crystal & space group & system & functional & calculated band gap [eV] \\
\hline
KSiON & Pca2₁ & - & HSE06 hybrid DFT & 5.64 \\
Sc2Pt2Al & Immm & no spin & r2SCAN meta-GGA & 0.00 \\
Sr2NiH4 & Pnma & - & DD-r2SCANH with spin-orbit coupling & 2.53 \\
α-ZrNBr & - & - & r2SCAN+D4 & 2.22 \\
La4N2Te3 & C2/m & - & r2SCANh & 1.61 \\
V-Co-Ni compound VCoNi₂ & Cmcm & - & r2SCAN meta-GGA & 0.00 \\
TaSF₃ & Immm & - & r2SCAN+rVV10 & 1.93 \\
KMn₂PTe & I4mm & - & r2SCAN+rVV10 & 0.94 \\
cesium potassium gold chloride CsKAu₂Cl₆ & I-4m2 & - & HSEsol & 1.39 \\
gadolinium platinum antimonide GdPtSb & P6₃mc & - & r2SCAN meta-GGA & 0.00 \\
SbO₂F & Cmc2₁ & - & r2SCAN+rVV10 & 2.38 \\
LiAlC & R-3m & - & HSE06 hybrid DFT & 1.69 \\